DFT results

[PBEsol] CuInP2S6-type monolayer of AgBiP2Se6 in its polar form, the polar form is taken with its dipole pointing up, doped by two symmetric gates, carriers at 300 K, atoms held fixed (remark: not checked against measurements; rough if the carriers fill a light pocket): Fermi level minus the valence band maximum with 10×10¹³ holes per cm² = -28 meV, Fermi level minus the valence band maximum with 3×10¹³ holes per cm² = 19 meV, Fermi level minus the valence band maximum with 1×10¹³ holes per cm² = 52 meV, Fermi level minus the conduction band minimum with 1×10¹³ electrons per cm² = 97 meV, Fermi level minus the conduction band minimum with 3×10¹³ electrons per cm² = 159 meV